Calculated properties

the aqueous oxidation of the Ge-Ge bond of GeH2(GeH3)-GeH3 (a cluster model of germanium) by ClO⁻, 3 further explicit waters, etchant at 1 mol/L, one-step oxidation | PBE0-D3(BJ)/SMD//B3LYP-D4 (remark: this method missed its lab check; the change with temperature is unreliable; ωB97M-V's barriers for Ge and SiGe are far above those from measured etch rates) | common logarithm of the transition-state theory (TST) rate per bond per second in 1 molar etchant at 80 °C: -5.5